Simulation summary

BeSiN$_{2}$ (space group No. 156) | PBEsol | calculated E$_{gap}$ 2.74 eV